Calculated properties

| crystal | space group | system | method | result |
|---|---|---|---|---|
| EuZn2Sb2 | P-3m1 | - | r2SCAN+rVV10 | formation energy -0.6 eV/atom |
| orthorhombic ditantalum silicide | Fddd | (101) facet | r2SCAN | surface energy 2.7 J/m2 |
| rhombohedral LiSnTe2 | R-3m | (0001) facet | r2SCAN+rVV10 | work function 3.7 eV |
| monoclinic Ba2TiSe4 | P2_1/m | - | G₀W₀@r2SCAN, before the exciton | computed band gap by G0W0, before the exciton 3.18 eV |